Computed values

At the DFT-PBEsol level, L10 CuPd shows a K0 of 184 GPa.

At the PET-OMAD-S (machine-learned potential) level, L10 PtZn (P4/mmm) shows a K0 of 187 GPa.